Simulation summary

* a-Ga-Zn-O (cation ratio Ga:Zn = 2:1), O atom (bonded to 1 Ga and 2 Zn; 3.32 Å from the defect) at an O vacancy (charge 0; the missing O was bonded to 3 Ga; nearest metals Ga at 1.4 Å, Ga at 1.6 Å, Ga at 2.3 Å, Ga at 3.4 Å and Zn at 3.4 Å): LAK on r2SCAN geometries (remark: such values missed their lab check; a learned potential made the glass; the sign means little, as η is near 1) quadrupole coupling C_Q of ¹⁷O -3.78 MHz
* Sb + Sb system (two neutral atoms in free space), energetically lowest electronic state obtained: scalar-relativistic r2SCAN highest occupied orbital energy (0.35 Å apart) -6.50 eV, highest occupied orbital energy (0.4 Å apart) -6.52 eV, highest occupied orbital energy (0.45 Å apart) -5.83 eV, highest occupied orbital energy (0.5 Å apart) -5.79 eV, highest occupied orbital energy (0.6 Å apart) -4.75 eV, highest occupied orbital energy (0.7 Å apart) -3.42 eV
* the reaction Ru(EtCp)2* + O* → Ru(cyclo[C(CHCH3)CHCHCHCH])(EtCp)* + OH* on Ru(0001): r2SCAN+rVV10//rev-vdW-DF2 (remark: the same calculation in rev-vdW-DF2 missed its lab check; no saddle, and the path may rise further) energy of the proposed path's top above the separately adsorbed reactants 1.58 eV
* Si(001)-(2×1):H surface, apart from the reacting sites, reaction Si2H6(g) → SiH3* + SiH3* (dissociative adsorption; SiH3 goes to the Si atom and SiH3 to the Sn atom) at the two atoms of one dimer (bare Si and bare Sn), surface supercell of 2.36 nm²: transition-state theory on HSE06-D3(BJ)//r2SCAN+rVV10 (remark: r2SCAN+rVV10 missed its lab check on barriers; one fragment hasn't reached its own site) log10 of the rate constant of crossing the barrier in s⁻¹ (from the adsorbed state, 800 °C) 10.3, log10 of the rate constant of crossing the barrier in s⁻¹ (from the adsorbed state, 1000 °C) 10.6
* Ta$_4$N$_3$ (I4/mmm), vacancy-mediated W diffusion, ordered compound, not a random alloy, X_Ta–V_Ta pair (X = migrating atom): r2SCAN (remark: not checked against measurements; a lower path may be missing; activation energies built on it missed their lab check) migration barrier (within the (001) plane) 4.09 eV, upper bound on the migration barrier (in all three dimensions) 5.56 eV, top of the highest hop in which the guest moves (above the lowest guest-vacancy pair) 3.68 eV
* reaction Ru(EtCp)2* → Ru(cyclo[C(CHCH3)CHCHCHCH])(EtCp)* + H* on Ru/Si-terminated CsCl-type RuSi(110): harmonic transition-state theory on r2SCAN+rVV10//rev-vdW-DF2 (remark: the same calculation in rev-vdW-DF2 missed its lab check on barriers) log10 of the forward rate constant in s⁻¹ (200 °C) 4.5, log10 of the forward rate constant in s⁻¹ (300 °C) 5.8, log10 of the forward rate constant in s⁻¹ (400 °C) 6.8, log10 of the backward rate constant in s⁻¹ (300 °C, per site at unit coverages) 7.0, log10 of the reaction probability per collision from the gas (300 °C) -2.7
* ordered Hf$_{0.5}$Zr$_{0.5}$O$_2$ (Pc), interstitial Co diffusion, an ordered alloy, path: the lowest for long-range travel along one line, charge +3: PBEsol (remark: a change of spin could lower the barrier; a rival form or path lies close; the supercell may bias an open shell's anisotropy; not checked against measurements) lowest principal value of the saddle's elastic dipole less the ground state's orientation average (positive if it expands the crystal) -9.4 eV, middle principal value of the saddle's elastic dipole less the ground state's orientation average (positive if it expands the crystal) 2.5 eV, highest principal value of the saddle's elastic dipole less the ground state's orientation average (positive if it expands the crystal) 7.7 eV
* the reaction MoO2N* → MoON* + O* on Mo/N-terminated β-Mo2N(001): harmonic transition-state theory on optB88-vdW//rev-vdW-DF2 (remark: the same calculation in rev-vdW-DF2 missed its lab check on barriers) log10 of the forward rate constant in s⁻¹ (200 °C) 1.7, log10 of the forward rate constant in s⁻¹ (300 °C) 3.7, log10 of the forward rate constant in s⁻¹ (400 °C) 5.1, log10 of the backward rate constant in s⁻¹ (300 °C, per site at unit coverages) 9.8
* unpassivated, adsorbate-free Si(001) surface, 2×1, reaction Ga (adatom) + Si (top layer) → Ga (top layer) + Si (adatom) (incorporation of an adatom), surface supercell of 2.36 nm²: r2SCAN+rVV10 mean length of the Ga atom's bonds to the host (as an adatom) 2.60 Å, mean length of the Ga atom's bonds to the host (in the top layer) 2.38 Å
* gaseous Ta(NMe2)3⁻, doublet, anion of: tris(dimethylamido)tantalum: ωB97X-D3(BJ) (remark: the ion is at best metastable) Hirshfeld charge on the Ta atom 0.12 e, least positive Hirshfeld charge on one dimethylamido ligand -0.40 e, most positive Hirshfeld charge on one dimethylamido ligand -0.36 e, Hirshfeld spin population on the Ta atom 0.91, lowest Hirshfeld spin population on one dimethylamido ligand 0.01, highest Hirshfeld spin population on one dimethylamido ligand 0.06
* 180° DW on (10-10) in wurtzite-type Ga$_{0.870}$B$_{0.130}$N, zigzag IDB*, single disorder realization, 216 sites: r2SCAN on r2SCAN+rVV10 geometries (remark: not checked against measurements) wall energy 310 mJ/m², mean barrier for the wall to move one step, held flat 611 mJ/m²
* pristine Pt(111), reaction Hf(NMe2)4 → Hf(NMe2)3* + NMe2* (Hf(NMe2)4 = tetrakis(dimethylamido)hafnium) at a full inhibitor layer of acetylacetone (enol) (bound by Hacac → C5H7O2* + ½ H2; 2.4 per nm²), supercell area of 1.67 nm²: optB88-vdW//r2SCAN+rVV10 (remark: not checked against measurements; from a constrained structure, not a true saddle; other bonds change too; the inhibitors move aside, over an unknown barrier) transition-state energy (relative to the separated reactants) 0.53 eV, activation barrier (from the adsorbed state) 1.56 eV, shift of the transition-state energy by the inhibitor (inhibited less uninhibited surface, each at its best site) 3.20 eV
* AlH(CH$_3$)Br(ads) → AlH(CH$_3$)(ads) + Br(ads) on Al-terminated Al$_3$Ti(110): r2SCAN+rVV10//rev-vdW-DF2 (remark: the same calculation in rev-vdW-DF2 missed its lab check; the top lies below the separated reactants or products) activation barrier from the adsorbed reactant 0.13 eV, energy of the transition state relative to the gas-phase reactant -1.89 eV
* Si(100)-(2×1) saturated with coadsorbed NH$_2$ and H (one of each per dimer, NH$_2$ in a same-side arrangement along the row), etch step (*Si)2(*SiH)Si(NH2) + HF(g) + H2O(g) → (*Si)2SiF(NH2) + *SiH2 + H2O(g) (HF breaking the Si-Si dimer bond, with H2O as the proton's relay), in-plane cell area of 1.18 nm²: r2SCAN+rVV10 lower bound on the transition state's imaginary frequency 412 cm-1
* otherwise H-covered Si(001)-(2×1) with SB steps (rebonded), reaction Ge2H6(g) → GeH3* + GeH3* (dissociative adsorption) at two neighbouring rebonded atoms at a step's foot (bare Ge and bare Ge), surface supercell of 4.73 nm²: r2SCAN+rVV10 zero-point correction to the activation barrier (from the adsorbed state) 0.00 eV, zero-point correction to the transition-state energy (relative to the separated reactants) -0.01 eV, zero-point correction to the adsorption energy before reaction 0.00 eV, zero-point correction to the reaction energy (from the separated reactants to the product) 0.03 eV
* gaseous Ru(CO)2(CNMe), name: dicarbonyl(methyl isocyanide)ruthenium: ωB97M-V//ωB97X-D3(BJ) change in the cation's energy on relaxing from the neutral's geometry -0.22 eV, change in the anion's energy on relaxing from the neutral's geometry -0.32 eV
* Al(CH$_3$)$_2$F* dissociation into Al(CH$_3$)F* and CH$_3$* on W(110): r2SCAN+rVV10//rev-vdW-DF2 (remark: the same calculation in rev-vdW-DF2 missed its lab check; a bond is so stretched that an adsorbate may be little more than its pieces; no saddle, as the path falls straight to the products; the top lies below the separated reactants or products) energy of the proposed path's top above the adsorbed reactant -0.02 eV
* 180° DW on (21-30) in wurtzite-type Ga$_{0.870}$Sc$_{0.130}$N, IDB*-type boundary kinked every 2½ cells, advancing by displacement of its kinks, a single 216-site random arrangement: r2SCAN+rVV10 (remark: not checked against measurements) wall energy 314 mJ/m²
* MeCHO adsorbed on amorphous Si3N4 with 4.3 NH2 and 4.3 NH per nm², coverage 0.86 per nm², intact: r2SCAN+rVV10 (remark: one small patch, and a learned potential made the glass; the surface is metastable, as it has a lower form; at best metastable, as a reacted form is lower in r2SCAN+rVV10) deformation energy of the surface 1.55 eV, deformation energy of the adsorbate 1.90 eV, interaction energy of the deformed adsorbate and surface -4.22 eV, nonlocal dispersion term of the adsorption energy -0.29 eV
* amorphous SiO2 with 4.1 Si-CH3 per nm², C atom (in C5H2F6O2; bonded to 3 F and C; one of 2 alike) of reacted hexafluoroacetylacetone (enol) (turned into C6H5F6O2 (with CH3 from the slab, on Si)), coverage 0.69 per nm²: HSE06 ΔSCF on r2SCAN+rVV10 geometries (remark: not checked against measurements; one small patch, and a learned potential made the glass; other products may be lower) core-level C 1s binding-energy shift (relative to C bonded to 3 F and C in gaseous Hhfac, 1.34, 1.34, 1.34 and 1.52 Å from its heavy neighbours) -1.71 eV
* amorphous HfO2 with 6.7 OH per nm², surface Hf atom (bonded to 7 O; 2.5 Å below the adsorbate-free surface's top heavy atom) beside reacted HCl (split into Cl (on Hf) and H (on O)), coverage 0.84 per nm²: r2SCAN ΔSCF on r2SCAN+rVV10 geometries (remark: its lab check passed, but had no case like this; one small patch, and a learned potential made the glass; other products may be lower; less sure for a transition metal in a compound) core-level Hf 4f7/2 binding-energy shift (relative to the substrate's own line) 0.62 eV, initial-state part of the Hf 4f7/2 shift (relative to the substrate's own line) 0.44 eV, final-state (screening) part of the Hf 4f7/2 shift (relative to the substrate's own line) 0.18 eV
* hydroxylated monoclinic ZrO$_2$(-111) with 4.5 bridging OH nm⁻², reaction O-H* + Hf(NMe2)4 → O-Hf(NMe2)3* + HNMe2 (Hf(NMe2)4 = tetrakis(dimethylamido)hafnium) at a full inhibitor layer of aniline (bound by aniline + OH* → C6H6N* + H2O; 2.3 per nm²), less one molecule per cell,, 1.33 nm² supercell, gas pressure 10 Pa: transition-state theory on r2SCAN+rVV10 (remark: not checked against measurements; other bonds change too; with estimated vibrations) log10 of the net rate per site in s⁻¹, ignoring competing reactions (150 °C) 4.1, log10 of the net rate per site in s⁻¹, ignoring competing reactions (250 °C) 4.1, log10 of the net rate per site in s⁻¹, ignoring competing reactions (350 °C) 4.0
* bare (100) face of TiN, reaction Ru(dmbd)(CO)3 → Ru(dmbd)(CO)2* + CO* (Ru(dmbd)(CO)3 = tricarbonyl(2,3-dimethylbutadiene)ruthenium) at a full inhibitor layer of trimethoxy(propyl)silane (bound by Si(nPr)(OMe)3 → SiC5H13O2* + CH3O*; 1.7 per nm²), supercell area of 1.78 nm²: optB88-vdW//r2SCAN+rVV10 (remark: not checked against measurements; an unconfirmed saddle) transition-state energy (relative to the separated reactants) 0.77 eV, shift of the transition-state energy by the inhibitor (inhibited less uninhibited surface, each at its best site) 1.61 eV
* glassy In$_2$O$_3$, reaction In-O + H2O → In-OH + H-O of one molecule with one In-O bond, lowest-lying among such bonds considered: r2SCAN+rVV10 (remark: barely checked against measurements; a learned potential made the glass; probably about 0.2 eV too low, to judge by coupled cluster on molecules; the search is unsure in glasses with a metal; the molecule may have easier ways to react; the attacked bond doesn't fully break) transition-state energy (relative to the free gas and the empty glass) 0.05 eV